Task: estimate the hybrid DFT (HSE06) result for CsRbLi₄Cl₆ in C2/m.
Answer: computed Eg 6.54 eV

Task: estimate the hybrid DFT (HSE06) result for Sc₅InN₆ in Pmmm.
Answer: computed Eg 1.49 eV